DFT results

Task: estimate the r2SCAN+rVV10 result for polar Pca2₁ ZrO$_{2}$ containing Ba on 3.12% of cation sites together with compensating O-site vacancies on 1.56% of O sites (film constrained in plane to the (001) net of the polar phase, biaxially strained by +3%, own lowest-energy orientation, alloy modeled by one Zr$_{31}$BaO$_{63}$ SQS).
Answer: effective CN of Ba 6.8, mean bond length around Ba 2.621 Å, effective CN of Zr 6.3, mean bond length around Zr 2.149 Å, effective CN of O 3.2 and mean bond length around O 2.150 Å

Q: What does PBEsol + Landauer transport give for Ta at the Σ3 (111)[1-10] symmetric tilt grain boundary in bcc Mo (substituting for Mo, 2.91 solute atoms per nm²) (remark: the same calculation in r2SCAN missed its lab check on pure metals' clean boundaries; the solute hardly binds there; the solute's site lies off the boundary plane; may not be converged)?
A: The segregation-induced change in GB specific resistance is 0.013 fΩ m², the area-specific resistance is 0.785 fΩ m², the electron reflection coefficient R (mean) is 49.6 % and the Landauer conductance per unit area is 0.6313 ×10¹⁵ S/m².

Task: estimate the RPBE ΔSCF on r2SCAN+rVV10 geometries result for a C atom (in C2H5Zn; bonded to 2 H, C and Zn) of reacted ZnEt2 (split into C2H5Zn (on Cu) and C2H5 (on Cu)) on uncovered (111) face of copper (surface concentration Γ = 0.67 nm⁻²) (remark: its lab check passed, but had no case like this; other products may be lower).
Answer: binding energy E$_{b}$ of the carbon 1s level with respect to the Fermi energy after calibration to one experimental line 283.30 eV

Q: What does r2SCAN+rVV10//rev-vdW-DF2 give for RhCl(PF3) on the (211) surface of rhodium (remark: the same calculation in rev-vdW-DF2 missed its lab check; some starts fell apart, so it may be short-lived; the slab's lower magnetic state isn't used)?
A: The formation energy E$_{f}$ with respect to solid rhodium and gaseous HCl, HF, PH$_{3}$ and H$_{2}$ is -4.79 eV.